Calculated properties

With LAK on r2SCAN geometries, we obtain for an O atom (bonded to 3 In; to 4 In without the defect; 2.52 Å from the defect) at an O vacancy holding two H (charge 0; as two H on metals; the missing O was bonded to 3 In and 1 Ga; nearest metals Ga at 1.9 Å, In at 2.3 Å, In at 2.4 Å, In at 2.8 Å and In at 3.6 Å) in low-density amorphous InGaZnO$_4$ (5.53 g/cm³) (remark: such values missed their lab check; a learned potential made the glass; includes a lasting rearrangement of the glass) a quadrupole coupling C_Q of ¹⁷O of -3.88 MHz.
With rev-vdW-DF2//r2SCAN+rVV10, we obtain for the reaction O-H* + WF6 → O-WF5* + HF on methylated amorphous SiO2 (a model of SiOCH), with 2.8 Si-CH3 and 1.4 OH per nm² (1.45 nm² cell) (remark: r2SCAN+rVV10 missed its lab check on barriers; one patch of a glass that a learned potential made; the slab may have a lower form) an activation barrier (from the adsorbed state) of 0.91 eV and a transition-state energy (relative to the separated reactants) of 0.53 eV.
Calculations on the reaction F* + MoOCl4 → MoOFCl4* (bound by one of its O in the place of that F) on a-Al$_2$O$_3$ with 7.2 F/nm² (at a gas pressure of 10 Pa, in a 1.11 nm² simulation cell) with transition-state theory on optB88-vdW//r2SCAN+rVV10 (remark: r2SCAN+rVV10 missed its lab check on sticking probabilities; includes a rearrangement of the surface; one patch of a glass that a learned potential made; the slab has a lower form; with estimated vibrations) yield a log10 of the rate constant of the reaction from the adsorbed state in s⁻¹ (250 °C) of 1.7.
With DD-PBE0 on HSE06 geometries, we obtain for the As-C pair ($\mathrm{As_{Si}}$–$\mathrm{C_{i}}$) in diamond cubic silicon [#227] (charge 0, spin 1/2, about Cs symmetry, nucleus: Si with 4 Si at 2.32 to 2.36 Å, 3.32 Å from the atom with the most spin, mean of 2 alike) (remark: sensitive to the k-mesh; the isotropic part lacks core polarization) an isotropic ²⁹Si hyperfine coupling a of -26.4 MHz and an axial ²⁹Si hyperfine coupling b (A∥ = a + 2b) of -4.80 MHz.
With DD-r2SCAN, we obtain for the vacancy-vacancy pair ($\mathrm{V_{N}}$–$\mathrm{V_{Si}}$) in β-silicon nitride (3-coordinate N site, mean N–Si bond length 1.73 Å, spin-only moments 3 μB (charge +2) and 2 μB (charge +1)) (remark: the same atoms are lower as another defect; the spin is unsure; a real capture probably passes through an excited state; such barriers missed their lab check, and real ones can be far lower) a Marcus capture barrier (hole capture at charge +1) of 0.01 eV.
With DFT-LDA, we obtain for HfO$_2$ (Pca2₁) doped with Si at 6.25% of the cation sublattice (lattice-matched to the polar phase's (111) plane under -1% biaxial strain, own minimum-energy orientation, cation disorder from a single Hf$_{30}$Si$_2$O$_{64}$ SQS) (remark: not checked against measurements) a computed band gap (counting any defect levels) of 4.25 eV.
With rev-vdW-DF2, we obtain for adsorbed MoO$_2$Cl$_2$ on Mo(110) a zero-point energy change on adsorption of -0.01 eV, a net Bader charge on the adsorbate of -2.43 e, a work function change on adsorption (one adsorbate per 1.12 nm²) of -0.25 eV and a highest harmonic wavenumber of the adsorbate of 519 cm-1.
Calculations on the reaction SiHCl(g) + H* → SiH2Cl* (insertion in a surface bond) at a surface Ge atom next to Si on H/Si(001)-(2×1) (surface supercell of 2.36 nm²) with r2SCAN+rVV10 yield a length of the new Si-Ge bond in the product of 2.38 Å and a length of the new Si-H bond in the product of 1.48 Å.